First-principles data

amorphous InGaZnO4, O atom (bonded to 1 In and 3 Zn; to 2 In, 1 Ga and 1 Zn without the defect; 1.82 Å from the defect) at interstitial H (charge -1; as a hydroxyl; nearest metals Zn at 2.2 Å, Zn at 2.3 Å, Ga at 2.4 Å, In at 2.7 Å and In at 3.0 Å); r2SCAN (remark: such values missed their lab check; a learned potential made the glass; it may ionize in a larger cell; metals trap two of the electrons, and in HSE06 such forms are almost never as stable as charge +1; includes a lasting rearrangement of the glass); ¹⁷O QCC (C_Q) 1.61 MHz; EFG asymmetry parameter η 0.61